[HSEsol+SOC] infinite-layer SrCuO2 (No. 123): calculated energy gap = 0.0 eV [experiment: SrCuO2 (phase not stated): optical gap 1.8 eV (charge-transfer gap)]
[HSE06] Y2O3 (No. 60), at p = 10 GPa: calculated minimum direct band gap = 6.075 eV [experiment: Y2O3 (Ia-3) at ambient pressure: band gap 5.6 eV (approximate)]
[GGA-PBEsol] Y2In2S (No. 166): atomic volume = 25 Å3/atom
[WC] SrCdSn (No. 186) (remark: without LO-TO splitting): maximum zone-center phonon frequency (no LO-TO splitting) = 156 cm-1
[r²SCAN] V5Mo3 (P4/mmm), on the lattice of Ta5Mo3: mean nearest-neighbour distance = 2.763 Å, mean distance between the V site and its first-shell neighbors = 2.974 Å
[PET-OMAD-S (machine-learned potential)] RbMgInBr6 (P312): Hill shear modulus = 6.98 GPa, Hill-averaged Young's modulus = 18.21 GPa, elastic modulus C11 = 30.39 GPa, elastic modulus C12 = 13.50 GPa, elastic modulus C13 = 7.23 GPa, elastic modulus C33 = 24.67 GPa
[GGA-PBEsol] Li5AgCu4 (Cmmm) (remark: without LO-TO splitting): maximum zone-center phonon frequency (no LO-TO splitting) = 449 cm-1
[GGA-PBEsol] NiTeSe (Pmn21): electron-phonon resistivity at 300 K = 36 μΩ-cm
[HSE06+D3(BJ)] ScAs3Se4Te2 (Cm): calculated energy gap = 0.9 eV
[GGA-PBEsol] In2Al4N3As3 (P3m1): elastic modulus C33 = 187.4 GPa, elastic modulus C44 = 26.74 GPa, Poisson's ratio (Voigt–Reuss–Hill average) = 0.340, polycrystalline longitudinal sound velocity = 5.382 km/s, transverse sound velocity v_t of the polycrystalline aggregate = 2.650 km/s, Debye temperature (elastic) = 340.2 K
[GGA-PBEsol] BaSn2O3 (No. 74): formation energy per atom = -1.8 eV per atom
[r2SCAN+D3(BJ)] Nb5Ag (No. 65), ε_[100] = -1.5%, uniaxial: near-Fermi-level density of states (DOS, window half-width ≈ 0.2 eV) = 0.917 states/eV per atom, strain energy per atom = 1.932 meV atom⁻¹, tension-positive uniaxial stress = -2.260 GPa